Computed values

| Compound | Symmetry | Theory | Remark | Formation energy [eV/atom] | experimental value |
|---|---|---|---|---|---|
| HfTi2Pt4Bi4 | I-42m, No. 121 | SCAN | doubtful: it includes the strain energy of another functional's geometry | -0.7 | - |
| Pd2InCu3 | P4/mmm, No. 123 | PET-OMat-S (machine-learned potential) | - | -0.1 | - |
| V4SiTe8 | F-43m, No. 216 | LDA | doubtful: it includes the strain energy of another functional's geometry | -0.3 | - |
| CuGaSe2 | I-42m | WC | - | -0.3 | CuGaSe2 (I-42d): formation enthalpy = -316.6 kJ/mol |